| Formula | Case | Theory | Remark | Charge state of lowest formation energy with E$_{F}$ at the silicon valence band edge [e] | Defect charge state with the Fermi level at the Si conduction band edge [e] |
|---|---|---|---|---|---|
| Si vacancy near the HfO$_{2}$/Si(001) interface | 3.1 Å into the Si from interface 1, the upper (001) face of Si against HfO2 | HSE06 | one site in one model; shallow levels aren't counted; includes a wider rearrangement of the stack; the carrier is trapped on other atoms nearby; its rebonding leaves an atom further out short of a bond | 2 | -2 |
| V_O near an interface of Hf$_{0.5}$Zr$_{0.5}$O$_{2}$/SiO$_{2}$/Si(001) | 0.1 Å into the amorphous Hf0.5Zr0.5O2 from interface 2, the first interface of SiO2 with Hf0.5Zr0.5O2 | HSE06 | one site in one model; shallow levels aren't counted; the defect moves or rebonds away from this site; includes a wider rearrangement of the stack; a lower state of another sort isn't counted; a lower structure may be missing | 2 | 0.00 |
| H interstitial close to the Si(001)/Al$_{2}$O$_{3}$ interface | 1.0 Å into the amorphous Al2O3 from interface 2, the lower (001) face of Si against Al2O3, bonded to 1 O at charge +1, bonded to 1 Si at charge -1 | HSE06 | one site in one model; shallow levels aren't counted; its depth differs with its charge | 1 | -1 |
| Si vacancy with added 3 H near the interface of Si$_{3}$N$_{4}$ on Si(001) | 3.8 Å into the Si from interface 1 | HSE06 | one site in one model; shallow levels aren't counted | 1 | -1 |
| complex of hydrogen with silicon-site phosphorus close to where Si$_{4}$O$_{5}$N$_{2}$ meets (001)-oriented Si | 3.5 Å into the Si from interface 1 | HSE06 | one site in one model; shallow levels aren't counted; its depth differs with its charge | 2 | 0.00 |
| H interstitial close to the Si(001)/Si$_{2}$N$_{2}$O interface | 5.6 Å into the Si from interface 1, bonded to 2 Si at charge +1, bonded to 1 Si at charge -1 | TASK | one site in one model; shallow levels aren't counted; its depth differs with its charge | 1 | -1 |
| O vacancy with added H near the interface of HfO$_{2}$/SiO$_{2}$ on Si(001) (model 2) | 0.0 Å into the Si from interface 1, the upper (001) face of Si against SiO2 | HISS | one site in one model; shallow levels aren't counted | 1 | -1 |
| complex of hydrogen with silicon-site platinum close to where SiO$_{2}$ meets (001)-oriented Si | 3.6 Å into the Si from interface 1 | HSE06 | one site in one model; shallow levels aren't counted | 1 | -1 |